{"compound": "Nb5Ge3", "space_group": "I4/mcm", "method": "PET-OMat-S (machine-learned potential)", "V/N [Å^3/atom]": 17.0}
{"compound": "CdFe4Mn2Ge", "space_group": "R-3m", "method": "MACE-MPA-0 (machine-learned potential)", "V/N [Å^3/atom]": 12.8}
{"compound": "Al3ScN4", "space_group": "Pm-3m", "system": "+2% [110] uniaxial strain", "method": "DFT-PBE", "V/N [Å^3/atom]": 9.5}
{"compound": "AlNiCo", "space_group": "Cm", "system": "biaxial ε∥ = +1%, (001) plane", "method": "DFT-PBE", "V/N [Å^3/atom]": 11.8}